When Sc5S4 (P-3m1, trigonal) is calculated with DFT-PBEsol, the net magnetic moment is 0.00 μB per atom. When TlHg2SbF6 (P-31m, trigonal) is calculated with r²SCAN+rVV10, the volume is 20.0 Å³ per atom. We ran DFT-HSE06 on BeCN2 (Cmc2_1, orthorhombic) and found that its electronic permittivity is 4.79, its lowest optical vibration at Γ is 277 cm⁻¹ and its highest vibration at Γ, with the longitudinal shift is 1673 cm⁻¹. When NiScO3 (R3, rhombohedral) is calculated with r²SCAN+U, the formation energy is -2.39 eV per atom. When tetragonal scheelite bismuth vanadate (I4_1/a, tetragonal) is calculated with r²SCAN+rVV10, the change of the mean refractive index with pressure is 6.29 10⁻³ per GPa, the largest stress-optic coefficient is 21.11 per TPa, the largest acousto-optic figure of merit for longitudinal sound is 7.40 10⁻¹⁵ s³/kg and the largest Brillouin figure n⁷p²/ρv is 536.5 10⁻⁹ m² s/kg. When NaSnAs (P63mc) is calculated with r²SCAN+rVV10, the density is 4.47 g/cm³, the energy above competing phases is -23 meV/atom and the cohesive energy is 2.97 eV/atom. When FeB-type manganese monoboride (Pnma, orthorhombic) is calculated with DFT-r2SCAN, the reflectance at 58.4 nm by TDDFT is 37.5 %, the reflectance at 30.4 nm by TDDFT is 1.01 %, the depth of absorption at 58.4 nm by TDDFT is 6.1 nm and the depth of absorption at 30.4 nm by TDDFT is 27.9 nm. We ran r²SCAN+rVV10 on KThSe4 (Cmmm) and found that its formation energy is -1.37 eV per atom. We ran DFT-PBEsol on RhIrB2 (P-6m2, hexagonal) and found that its phonon-limited resistivity at 300 K along the best direction is 5.25 μΩ cm, its ratio of the highest to the lowest resistivity by direction is 1.60, its phonon-limited resistivity at 77 K by Ziman's formula is 0.87 μΩ cm, its rise of the phonon-limited resistivity with temperature at 300 K is 0.41 % per K, its Drude lifetime of the electrons at 300 K is 29.0 fs and its plasma energy in PBEsol is 4.91 eV. When Na3BN2 (C2/m, monoclinic) is calculated with r²SCAN+rVV10 (remark: without LO-TO splitting), the highest zone-center phonon frequency is 1667 cm⁻¹. We ran DFT-r2SCAN on RbHTeO3 (P-1, triclinic) and found that its formation energy is -1.36 eV per atom. We ran DFT-r2SCAN on GeSi2C3 (Cmc21) and found that its formation energy is -0.07 eV per atom.